Computed values

## Pt<sub>3</sub>Mo<sub>2</sub>Mg [P4/mmm, no. 123]
DFT-PBEsol results
room-temperature resistivity: 26 uOhm cm

## Al<sub>4</sub>NbTi [F-43m, no. 216]
DFT-PBEsol results
room-temperature resistivity: 26 uOhm cm

## CuAgCa [P4/nmm, no. 129]
DFT-PBEsol results
room-temperature resistivity: 8 uOhm cm

## Ta3Mo3Ge2Si [P-62m]
DFT-PBEsol results
room-temperature resistivity: 56 uOhm cm